Computed values

| crystal | space group | system | method | remark | result |
|---|---|---|---|---|---|
| alpha-quartz SiO2 | - | pair made of an oxygen vacancy and fluorine substituting for oxygen, total magnetic moment 1 μB for q = +2 and 0 μB for q = +1, metastable configuration at q = +1 | HSE | one charge is never the lowest (negative U); the pair isn't bound at some charges | transition level above valence band (+2/+1) 2.41 eV; transition level below conduction band (+2/+1) 5.42 eV |
| epitaxial Al0.25Ga0.75N on GaN(0001) with no misfit strain relaxation | - | Al atom (bonded to 3 N at 1.81 to 1.82 Å; 2.4 Å from the defect's centre; 0.8 Å into the Al0.25Ga0.75N from the interface at the N face (000-1) of GaN) at an N vacancy (charge +3; 1.6 Å into the Al0.25Ga0.75N from the interface at the N face (000-1) of GaN) in a stack | PBEsol ΔSCF on HSE06 geometries | atoms' shifts narrowly missed their lab check; one small model of the interface; the alloy is an ordered stand-in; a final state kept from drawing electrons into an empty level; the frozen core made Al's shifts 12% off in test molecules | core-level Al 2p binding-energy shift (relative to the mean line inside the Al0.25Ga0.75N without the defect) 1.58 eV; initial-state part of the Al 2p shift (relative to the mean line inside the Al0.25Ga0.75N without the defect) 1.68 eV; final-state (screening) part of the Al 2p shift (relative to the mean line inside the Al0.25Ga0.75N without the defect) -0.10 eV |
| gas-phase adduct of IrF6 with H2O2 preceding protonolysis to Ir(OOH)F5 and HF | - | quartet PES | PBE0-D3(BJ)//ωB97X-D3(BJ) | not checked against measurements; strong spin-orbit coupling is left out | enthalpy at 298 K relative to the separated reactants -106.8 kJ/mol |
| NaCl-type MgO supercell (16 f.u.) with 2 Sc substituting for Mg and 2 N substituting for O | - | lowest arrangement found, stress-free, space group Fmmm, pseudocubic axes a ≤ b ≤ c | PBEsol on r2SCAN+rVV10 geometries | not checked against measurements | mean Born effective charge of N along a -1.97 e; mean Born effective charge of N along b -2.77 e; mean Born effective charge of N along c -2.77 e; mean Born effective charge of O along a -2.17 e; mean Born effective charge of O along b -2.11 e; mean Born effective charge of O along c -2.11 e |
| tetragonal BaTiO3 | - | lithium substituting for barium | r²SCAN | the perfect host is probably unstable at 0 K | distance from the Li atom to its nearest neighbour, O (charge +1) 1.97 Å; displacement of the Li atom from the lattice site (charge +1) 0.85 Å; distance from the Li atom to its nearest neighbour, O (charge -1) 2.09 Å; displacement of the Li atom from the lattice site (charge -1) 1.10 Å |
| amorphous In-Ga-Zn-O (In:Ga:Zn = 5:1:6) | - | O atom (bonded to 2 In and 1 Zn; 3.71 Å from the defect) at an O vacancy (charge 0; the missing O was bonded to 1 In and 3 Zn; nearest metals In at 1.8 Å, Zn at 1.9 Å, Zn at 2.1 Å, Zn at 2.7 Å and Zn at 3.7 Å) | HSE06 on r2SCAN geometries | such values missed their lab check; a learned potential made the glass; the sign means little, as η is near 1 | quadrupole coupling C_Q of ¹⁷O -4.92 MHz |
| Ti at the Σ11 (332)[1-10] symmetric tilt grain boundary in fcc Al | - | substituting for Al, 0.89 solute atoms per nm² | r²SCAN | - | shortest Ti-Al distance 2.72 Å; expansion normal to the boundary, relative to the clean one -0.03 Å |
| amorphous In-Ga oxide (In:Ga = 3:1) | - | O atom (neighbours In at 2.05 Å (which has 4 O), In at 2.14 Å (6 O), In at 2.22 Å (6 O), In at 2.51 Å (6 O)), defect-free, quenched sample 7, 1 eV broadening, energy scale calibrated to ZnO's measured peak | LAK with a full core hole on r2SCAN geometries | such values missed their lab check; a learned potential made the glass | onset of the O K-edge absorption (where the cross-section reaches 0.25 Mb) 531.48 eV; centroid of the O K-edge absorption (over 528 to 548 eV) 537.88 eV; peak energy of the O K-edge absorption (1st of 3 peaks) 533.9 eV; peak energy of the O K-edge absorption (2nd of 3 peaks) 537.1 eV; peak energy of the O K-edge absorption (3rd of 3 peaks) 541.0 eV |
| 2H-WSe2 (space group P63/mmc) with P replacing 2.08% of the Se atoms (6.7×10²⁰ cm⁻³) | - | layered bulk, periodic dopants (q = 0), undoped r2SCAN+rVV10 cell, w/o SOC | HSE06 on r2SCAN+rVV10 geometries | not checked against measurements | number of free holes per dopant 1; theoretical band gap of the undoped host 1.497 eV |
| gaseous Co(CO)2(NO)(SMe2) | - | name: dicarbonyl(dimethyl sulfide)(nitrosyl)cobalt | ωB97M-V//ωB97X-D3(BJ) | spin-contaminated | Co 3d share of the extra electron's orbital in the fragmented anion 87 %; Co 4s share of the extra electron's orbital in the fragmented anion 11 %; root-mean-square radius of the extra electron's orbital in the fragmented anion 1.0 Å |
| a-HfO2/a-SiO2 stack | - | O atom (bonded to 3 Hf at 2.04 to 2.11 Å; 3.1 Å from the defect's centre; 2.1 Å into the amorphous HfO2 from the interface) at interstitial H (charge -1; 5.2 Å into the amorphous HfO2 from the interface) in a stack | PBEsol ΔSCF on HSE06 geometries | atoms' shifts narrowly missed their lab check; one small model of the interface; includes a wider rearrangement of the stack | core-level O 1s binding-energy shift (relative to the same atom without the defect) -0.43 eV; initial-state part of the O 1s shift (relative to the same atom without the defect) -0.43 eV; final-state (screening) part of the O 1s shift (relative to the same atom without the defect) 0.00 eV |
| anatase TiO2 (101) (bulk I41/amd, free-standing slab, 6 cation layers) | - | 2×1, no adsorbates, 1 Be_Ti + 1 V_O / 39 Å², dopants in the outermost cation layer | one-shot HSE06 on r2SCAN+rVV10 orbitals and geometries | not checked against measurements; the k-mesh can miss a band edge | ionisation energy (face near the dopants) 8.32 eV; ionisation energy (far face) 8.19 eV |
| initially bare monoclinic ZrO2(-111), then modified (O replaced by 2 Cl: 3.0 per nm²) | - | recoil ejection of Zr from the surface, kick along the outward normal to the Zr atom, which has 4 Zr-O and 2 Zr-Cl bonds to the surface and lies 2.35 Å below the highest atom, 1.33 nm² cell at 0 K, one trajectory after a recoil of 20.5 eV | r2SCAN molecular dynamics | may be off, as the trajectory didn't conserve energy well | angle of its flight from the normal (as the ZrCl2O comes clear) 53 degrees; kinetic energy of its lateral motion (as the ZrCl2O comes clear) 1.27 eV; kinetic energy of its rotation and vibration (as the ZrCl2O comes clear) 1.38 eV; kinetic energy of the slab (as the ZrCl2O comes clear) 3.46 eV; largest displacement in the slab (as the ZrCl2O comes clear) 0.86 Å |
| amorphous oxide of Ga and Zn in the atomic ratio 2:1 | - | O atom (neighbours Ga at 1.82 Å (which has 4 O), Ga at 1.94 Å (4 O), Ga at 1.95 Å (4 O); 1.69 Å from the defect) at an O vacancy (charge +2; the missing O was bonded to 2 Ga and 1 Zn; nearest metals Ga at 1.9 Å, Ga at 2.1 Å, Zn at 2.5 Å, Ga at 3.4 Å and Ga at 3.5 Å) | r2SCAN with a full core hole | such values missed their lab check; a learned potential made the glass | shift of the onset of the O K-edge absorption (relative to the same atom without the defect) 0.66 eV; shift of the centroid of the O K-edge absorption (relative to the same atom without the defect) -0.68 eV |
| 6L WS2 stack with AbA BcB CaC BcB CaC BcB stacking | - | stacking order: bottom → top, anions: uppercase | rev-vdW-DF2 with spin-orbit coupling | not checked against measurements | theoretical band gap 0.9 eV |
| reaction Ir(hfac)(CO)2(g) + 5/2 H2(g) + 5 O2(g) → Ir(s) + 7 CO2(g) + 6 HF(g) | - | hfac: hexafluoroacetylacetonate | optB88-vdW//rev-vdW-DF2 | this method missed its lab check, putting depositions too far uphill | electronic reaction energy -24.35 eV; reaction free energy with each gas at 1 bar (200 °C) -27.13 eV; reaction free energy with each gas at 1 bar (300 °C) -27.77 eV; reaction free energy with each gas at 1 bar (400 °C) -28.42 eV |
| Ga_As centre near the interface of HfO2-capped GaAs(110) | - | 3.1 Å into the GaAs from interface 1, the upper (110) face of GaAs against HfO2, at a site bonded to 4 Ga, Fermi level at the VBM of GaAs, against α-Ga and grey As | r²SCAN | one site in one model; includes a wider rearrangement of the stack; not converged with the cell's size; not checked against measurements | formation energy (charge +2) 2.45 eV |
| InAl3P4 | P-43m | Cr on Al's site, an ordered alloy | DD-RSH-CAM | this method missed its lab check on levels | emission width at 300 K (electron capture at charge 0) 0.29 eV |
| gaseous Zr(NMe2)3(OSiH3) | - | name: tris(dimethylamido)(siloxo)zirconium | binary-encounter-Bethe (BEB) theory on G0W0 levels//ωB97X-D3(BJ) | not checked against measurements | electron-impact ionization rate coefficient (Maxwellian electrons, kT = 2 eV) 1.3e-15 m³/s; electron-impact ionization rate coefficient (Maxwellian electrons, kT = 3 eV) 9.2e-15 m³/s; electron-impact ionization rate coefficient (Maxwellian electrons, kT = 5 eV) 5.4e-14 m³/s; electron-impact ionization rate coefficient (Maxwellian electrons, kT = 10 eV) 2.7e-13 m³/s |
| OOH adsorbed on the MeCp-precovered Rh(111) surface (1.9 MeCp/nm²) | - | 1.57 nm² surface supercell | optB88-vdW//rev-vdW-DF2 | the same calculation in rev-vdW-DF2 missed its lab check on clean surfaces; an adsorbed state may be short-lived | formation energy (against H2O(g) and H2(g)) 2.72 eV |
| gas-phase ligand exchange Pt(CH3)3Cp + Zn(C2H5)2 → Pt(C2H5)(CH3)2Cp + Zn(C2H5)(CH3) | - | - | ωB97X-D3(BJ) | - | transition-state entropy at 298 K and 1 bar (relative to the separated reactants, singlet path, step 2 of 2) -223.2 J/(mol K); zero-point contribution to the transition-state enthalpy (relative to the separated reactants, singlet path, step 2 of 2) 2.8 kJ/mol |
| MgZnO2 (Pmc21) with W on 6.25% of the Mg sites (1.3×10²¹ cm⁻³) | - | ordered alloy, periodic array of neutral dopants, at the undoped r2SCAN lattice, site symmetry m, no spin-orbit coupling | HSE06 on r2SCAN geometries | not checked against measurements; another form is close in energy, and other methods may prefer it | theoretical mean energy of the minority-spin W d level in the gap (above the valence band edge) 3.36 eV; theoretical bottom of the minority-spin W d level in the gap (above the valence band edge) 3.27 eV; theoretical top of the minority-spin W d level in the gap (above the valence band edge) 3.44 eV; filling of the minority-spin W d level in the gap 100 %; share on W of the minority-spin W d level in the gap 27 % |
| hydroxylated hexagonal La2O3(0001), with 10.0 OH per nm² | - | Ta atom (in C8H20N2OTa; bonded to 2 N and O, and to 2 O of the surface) of the adsorbed product of the step O-Ta(NtBu)(NEt2)2* + H2O → O-Ta(NtBu)(NEt2)(OH)* + HNEt2 (earlier: Ta(NtBu)(NEt2)3 binds at O-H and loses NEt2 as HNEt2), coverage 0.83 per nm² | HSE06 ΔSCF on r2SCAN+rVV10 geometries | not checked against measurements; one of several forms of this termination; the surface is metastable, as it has a lower form; the product may have lower forms; a little less sure, as it converged slowly; less sure for a transition metal in a compound | core-level Ta 4f7/2 binding-energy shift (relative to Ta bonded to 4 N in gaseous Ta(NtBu)(NEt2)3) -0.74 eV |
| amorphous oxide of Ga and Zn in the atomic ratio 5:1 | - | Ga atom (bonded to 4 O; 3.31 Å from the defect) at an O vacancy holding two H (charge 0; as two H on metals; the missing O was bonded to 3 Ga; nearest metals Ga at 1.7 Å, Ga at 1.9 Å, Ga at 2.3 Å, Ga at 3.3 Å and Ga at 3.4 Å) | LAK on r2SCAN geometries | such values missed their lab check; a learned potential made the glass | quadrupole coupling C_Q of ⁷¹Ga -19.7 MHz |